compound	space group	functional	remark	E_mix (ref. Sc₂Ge₂Se₅ and Sb₂Ge₂Se₅, both P3̄m1) [meV per atom]
Ge₂SbScSe₅	P3m1	HSE	doubtful: it includes the strain energy of another functional's geometry	-10.97